Calculated properties

Calculations on Al3 Cr2 O12 Y3 (Ia3̄d, no. 230) with r²SCAN+U (remark: without LO-TO splitting) yield a highest-frequency Γ mode without LO–TO splitting of 845 cm-1.
With r²SCAN+rVV10, we obtain for Nb2 Ni1 S4 Se2 (C2/m, no. 12) (remark: without LO-TO splitting) a highest-frequency Γ mode without LO–TO splitting of 402 cm-1.
With r²SCAN+rVV10, we obtain for C₁₀H₈O₆Zn (C2/c, no. 15) (remark: without LO-TO splitting) a highest-frequency Γ mode without LO–TO splitting of 3210 cm-1.
Calculations on Ca2 Se4 Zr1 (Pbam, no. 55) with r²SCAN+rVV10 (remark: without LO-TO splitting) yield a highest-frequency Γ mode without LO–TO splitting of 257 cm-1.
With r²SCAN+U, we obtain for As1 Na1 Ni1 O4 (R3̄, no. 148) (remark: without LO-TO splitting) a highest-frequency Γ mode without LO–TO splitting of 951 cm-1.
With PBEsol+U, we obtain for Ir2 O12 Y5 (C2/m, no. 12) (remark: has imaginary modes; without LO-TO splitting) a highest-frequency Γ mode without LO–TO splitting of 709 cm-1.
Calculations on Cu3 Nb1 Se2 Te2 (Cmm2, no. 35) with r²SCAN+rVV10 (remark: without LO-TO splitting) yield a highest-frequency Γ mode without LO–TO splitting of 309 cm-1.
Calculations on O8 P2 V3 (P2₁/c, no. 14) with r²SCAN+U (remark: without LO-TO splitting) yield a highest-frequency Γ mode without LO–TO splitting of 1117 cm-1.